TiSi2 (space group Cmcm), indium dopant on a silicon site (In_Si), the lowest of the inequivalent sites, rich limits set by the pure elements or spontaneous vacancies, ignoring other compounds by PBEsol on r2SCAN geometries (remark: not checked against measurements) -> defect formation energy of dissolved In, Ti-rich chemical potentials, bulk In reference 0.43 eV, defect formation energy of dissolved In, Si-rich chemical potentials, bulk In reference 1.44 eV
the gas-phase abstraction Cu(hfac)(vtms) + OH → Cu(Si(CH2)(CH3)2(CHCH2))(hfac) + H2O, hfac: hexafluoroacetylacetonate, vtms: vinyltrimethylsilane, SiC5H12 by transition-state theory with Eckart tunneling on ωB97M-V//ωB97X-D3(BJ) (remark: not checked against measurements; overstated, as the saddle lies below the reactants) -> log10 of the bimolecular rate constant in cm³/(molecule·s) at 100 °C (high-pressure limit) -10.2, log10 of the bimolecular rate constant in cm³/(molecule·s) at 200 °C (high-pressure limit) -10.9, log10 of the bimolecular rate constant in cm³/(molecule·s) at 300 °C (high-pressure limit) -11.4, log10 of the bimolecular rate constant in cm³/(molecule·s) at 400 °C (high-pressure limit) -11.7
alpha-Al2O3 (space group R-3c), Hg on Al's site, charge +2, spin 1/2, about C1 symmetry, nucleus: Al with 6 O at 1.84 to 1.99 Å, 1.87 Å from the atom with the most spin by HSE06 (remark: the isotropic part lacks core polarization) -> ²⁷Al Fermi contact coupling A_iso -10.2 MHz, ²⁷Al anisotropic hyperfine constant b (A∥ = a + 2b) 0.99 MHz
Rh(111) with no preadsorbed species, band of the twist of NH2 bonded to two Rh (2 modes per cell) at the reacting site after the step N2H4 → NH2* + NH2* (N2H4 dissociates at its N-N bond), 1.0 nm² cell by r2SCAN+rVV10 (remark: such values missed their lab check in r2SCAN+rVV10; the product may have lower forms) -> mean harmonic wavenumber weighted by IR intensity 659 1/cm, harmonic frequency ω of the deuterated analog (D for H) 468 1/cm
amorphous Ga-Zn-O with Ga:Zn = 2:1, Ga atom (bonded to 4 O at 1.84 to 1.89 Å), defect-free, quenched sample 6 by r2SCAN with semicore states (remark: such values missed their lab check; a learned potential made the glass) -> quadrupole interaction constant C_Q of the ⁷¹Ga nucleus -16.4 MHz
beta-Ga2O3 (space group C2/m), N on O's site next to interstitial Ga, charge +1, spin 1/2, on the O site with 3 Ga at a mean 1.87 Å, about Cs symmetry, nucleus: Ga with 3 O at 1.85 to 1.95 Å, 1 N at 1.96 Å and 1 Ga at 2.52 Å, part of the defect and with the most spin by HSE06 (remark: this charge is never the stable one) -> CQ(⁶⁹Ga) -30.5 MHz, asymmetry parameter of the electric-field-gradient (EFG) tensor 0.87, ∫(ρ↑ − ρ↓) dV over the atom's Voronoi cell 0.255 electrons, site-projected net spin of s character (PAW sphere) 0.093 electrons, integrated p spin density inside the atomic PAW sphere 0.085 electrons, d-orbital spin population in the atom's PAW sphere 0.021 electrons
first intermediate in the aqueous cleavage of the Sn-O bond of Sn(CH3)2(OH)-OSn(OH)2CH3 (a cluster model of a tin-oxo resist) by HF, 3 further explicit waters, etchant at 1 mol/L, a path on which the metal first binds the new group; at this point: with the bond whole and a new group other than water on the metal by ωB97M-V/SMD//B3LYP-D4 -> Wiberg index of the scissile Sn–O bond to the leaving group 0.63, IAO-derived charge of the tin center 1.75 e, net atomic charge of the leaving O from IAO population analysis -1.00 e, WBI of the newly formed Sn–F bond 0.38
bare tetragonal SrTiO3(001), SrO-ended, ordered monolayer of the phosphonic acid C8H19O3P (R-PO(OH)2 → RPO3H* + H*, R = octyl, H* on a surface anion), 2.2 molecules per nm², 2 per cell by optB88-vdW on rev-vdW-DF2 geometries (remark: not checked against measurements; protons moved, so the layer isn't quite the equation's product; includes a rearrangement of the surface) -> SAM formation energy per molecule vs the unfunctionalized surface and gas-phase precursor (negative if exothermic) -4.36 eV
OH-terminated anatase TiO2(001) (4.7 terminal OH nm⁻²), surface Ti atom (bonded to 5 O, and to N of the adsorbate; 1.5 Å below the adsorbate-free surface's top heavy atom; one of 2 alike) beside the adsorbed product of the step O-H* + Zr(NMe2)4 → O-Zr(NMe2)3* + HNMe2, coverage 0.78 per nm² by r2SCAN+rVV10 (remark: the real surface's full reconstruction is left out; the product may have lower forms) -> min. Ti-O bond distance 1.85 angstrom, d_max(Ti–O) 2.10 angstrom, r(Ti_surf–N_ads) 2.09 angstrom
TiN(100), clean surface, band of the N-Si stretch of Si bonded to three C and N (mixed with the Ti-N stretch of N bonded to Si and five Ti; motion of the slab's own bonds; one mode per cell) at the reacting site after the step SiMe3Cl → SiMe3* + Cl*, 1.2 nm² cell by rev-vdW-DF2 (remark: such values missed their lab check in r2SCAN+rVV10; the product may have lower forms) -> wave number (harmonic) 731 1/cm
zinc-blende ZnSe (space group F-43m), selenium divacancy (V_Se–V_Se), in its lowest form at each charge by HSE06 (remark: not checked against measurements) -> ΔEf (q = 0) at a hydrostatic volume change ΔV/V0 = +1.5% 93 meV, formation energy shift for q = 0 under -2% in-plane biaxial strain on (001), energetically preferred orientation -242 meV, formation energy shift for q = 0 under +2% in-plane biaxial strain on (001), energetically preferred orientation 40 meV, strain-induced shift in formation energy for the lowest-energy defect orientation, uniaxial stress along [110], -1% strain, q = 0 -81 meV, strain-induced shift in formation energy for the lowest-energy defect orientation, uniaxial stress along [110], +1% strain, q = 0 5 meV
reaction Al(CH3)3* → Al(CH3)2* + CH3* on Al/Ni-terminated NiAl(110) precovered with 2.4 dmap per nm², 1.64 nm² cell, dmap: 1-dimethylamino-2-propoxide by RPBE//rev-vdW-DF2 (remark: the layer has a lower arrangement that the search missed; the saddle has no imaginary mode on a rigid slab; it binds differently on the clean surface; the clean surface's cell may differ in width) -> change in transition-state energy from the clean surface, with both energies relative to the gas 1.04 eV
IrSi (space group Pnma), I_i diffusion, at rest I takes a site of Si and pushes that atom out, in the fastest direction, along [001], under 1 bar of I2, as if the solution stayed dilute and no compound formed by PBEsol + harmonic transition-state theory on rescaled r2SCAN geometries and vibrations (remark: not checked against measurements; the lowest interstitial has a host atom off its site, which may take a high barrier to reach; the small cell strains the interstitial, raising its energy; the small cell strains the saddle, raising its energy; one saddle of the network is mostly a move of host atoms, with an assumed prefactor; a lower path may have been missed; reaching this path from the most stable site may cost more) -> log10 P (permeability in atoms/m/s, T = 100 °C) -94.5, log10 P (permeability in atoms/m/s, T = 400 °C) -44.8, log10 P (permeability in atoms/m/s, T = 800 °C) -21.7
HfS2 (P-3m1) with N on 1.04% of the S sites (3.1×10²⁰ cm⁻³), bulk layered crystal, periodic array of neutral dopants, at the undoped r2SCAN+rVV10 lattice, no spin-orbit coupling by TASK on r2SCAN+rVV10 geometries (remark: not checked against measurements) -> number of free holes per dopant atom 1
clean (0001)-oriented ruthenium surface, one impact of a neutral 50 eV Ar atom, incident along the normal, on a line that passes 1.49 Å from Ru at the top and 1.54 Å from Ru at the top, slab at 0 K, depths below the host's highest atom, negative above it by r2SCAN molecular dynamics (remark: one trajectory, not a mean) -> instantaneous depth of the bombarding particle 0.8 fs into the trajectory -3.82 angstrom, instantaneous depth of the bombarding particle 5 fs into the trajectory -3.17 angstrom, instantaneous depth of the bombarding particle 9.2 fs into the trajectory -2.52 angstrom, instantaneous depth of the bombarding particle 13.4 fs into the trajectory -1.87 angstrom, instantaneous depth of the bombarding particle 17.8 fs into the trajectory -1.22 angstrom, instantaneous depth of the bombarding particle 22.7 fs into the trajectory -0.59 angstrom
dissociation of adsorbed SiF2 into adsorbed SiF and adsorbed F on the Si-terminated (021) surface of ZrSi2 (c < a < b setting) by optB88-vdW//rev-vdW-DF2 (remark: not checked against measurements) -> ΔrE for separately adsorbed species -0.18 eV